DFT results

formula  case  theory  remark  result
ZnO(0001) (wurtzite, hydroxylated, 5.6 bridging OH/nm²)  C atom (in C10H14InO4; bonded to O and 2 C; one of 4 alike) of the adsorbed product of the step O-H* + In(acac)3 → O-In(acac)2* + Hacac, at a coverage of 0.92/nm²  HSE06 ΔSCF on r2SCAN+rVV10 geometries  not checked against measurements; the slab has an unscreened polarization field; the product may have lower forms; less sure, as electrons probably drifted into a level that the hole pulls down  core-level C 1s binding-energy shift (relative to C bonded to O and 2 C in gaseous In(acac)3) -1.59 eV
hydroxylated monoclinic HfO2(-111), with 2.3 terminal OH and 2.3 bridging OH per nm²  C atom (in C12H29N3Ta; bonded to 3 H and C; one of 7 alike) of the adsorbed product of the step O-H* + Ta(NtBu)(NEt2)3 → O-Ta(NtBu)(NEt2)2* + HNEt2, coverage 0.76 per nm²  PBEsol ΔSCF on r2SCAN+rVV10 geometries  not checked against measurements; the product may have lower forms  core-level C 1s binding-energy shift (relative to C bonded to 3 H and C in gaseous Ta(NtBu)(NEt2)3, C-C 1.53 Å) 0.16 eV
am-Ta2O5 with a surface OH concentration of 4.7 per nm²  C atom (bonded to 2 C and N) of intact adsorbed aniline, at a coverage of 0.79/nm²  r2SCAN ΔSCF on r2SCAN+rVV10 geometries  not checked against measurements; one small patch, and a learned potential made the glass; the surface is metastable, as it has a lower form  core-level C 1s binding-energy shift (relative to C bonded to N and 2 C in gaseous aniline) -0.63 eV; initial-state part of the C 1s shift (relative to C bonded to N and 2 C in gaseous aniline) 0.54 eV; final-state (screening) part of the C 1s shift (relative to C bonded to N and 2 C in gaseous aniline) -1.17 eV
partially F-terminated AlN(0001) (three F to every four top Al atoms)  C atom (bonded to 3 H and C) of intact adsorbed EtSH, at a coverage of 1.00/nm²  HSE06 ΔSCF on r2SCAN+rVV10 geometries  not checked against measurements; the slab has an unscreened polarization field; a bond of the surface opens  core-level C 1s binding-energy shift (relative to C bonded to 3 H and C in gaseous EtSH) 0.59 eV